Simulation summary

Q: What does GGA-PBE give for the (100) surface of HfO2 (space group P42/nmc, No. 137) (5.4 Å thick layer)?
A: The ionization potential is 4.81 eV.

Q: What does GGA-PBE give for C15 LaAl2?
A: The N(E) within ~0.4 eV of EF is 0.585 states/eV per atom.

Task: estimate the GGA-PBEsol result for MnGaSn (space group P4/nmm, No. 129).
Answer: N(E) within ~0.2 eV of EF 0.524 states/eV per atom, spin polarization around the Fermi energy 3.71 % and maximum atom-resolved spin moment 2.361 Bohr magnetons

Task: estimate the PET-MAD-S 1.6 (machine-learned potential) result for the (110) surface of tetragonal WSi2 (11.3 Å thick layer).
Answer: specific surface energy 2.25 J m-2

Q: What does GGA-PBE give for the (001) surface of CoPtSi2 (space group P21) (9.4 Å film) (remark: doubtful: it includes the strain energy of another functional's geometry)?
A: The specific surface energy is 1.11 J m-2.

Q: What does GGA-PBEsol give for the (001) surface of Hf2N2O (space group C2/c, No. 15) (9.6 Å thick layer)?
A: The specific surface energy is 2.29 J m-2.

Q: What does GGA-PBE give for the (010) surface of La2GaAl2As (space group Imm2, No. 44) (8.7 Å thick layer)?
A: The calculated E_gap is 0.00 eV.

Q: What does GGA-PBEsol give for the (100) surface of AlB2N3 (space group I-4m2, No. 119) (5.4 Å thick layer)?
A: The nearest-neighbor distance averaged over all atoms is 1.502 Å, the slab thickness d between the centres of the outermost atoms is 6.742 Å and the shortest interatomic distance d_min is 1.413 Å.